compound, system, functional, remark, average bond length for the stretching mode [Å]
α-cristobalite SiO2(101) with a single-silanol density of 4.9 nm⁻², "band of the Si-O stretch of O bonded to Hf and Si (mixed with the symmetric N-C stretch of CH3 bonded to N; the lower in wavenumber of 2 such; one mode per cell) at the reacting site after the step Hf-O-H* + SiH(NMe2)3 → Hf-O-SiH(NMe2)2* + HNMe2 (earlier: HfCl4 binds at O-H and loses Cl as HCl, then H2O replaces the grafted group's Cl with OH, releasing HCl (three times)), 1.6 nm² cell", rev-vdW-DF2, the product may have lower forms, 1.636